Task: estimate the r²SCAN result for V3Ca2O8 (C2/m) ((001) in-plane biaxial strain of +1.5%).
Answer: magnetic moment 0.2 μB/atom

Task: estimate the GGA-PBEsol result for NiPt4Fe4 (I4/mmm) (under 4 GPa).
Answer: magnetic moment 1.5 μB/atom

Task: estimate the MGGAC result for NaFeH3 (P63/mmc) (spins up-up-down-down).
Answer: magnetic moment 0.0 μB/atom

Task: estimate the GGA-PBEsol result for Au2Cu2AgCo3 (R3m).
Answer: magnetic moment 0.7 μB/atom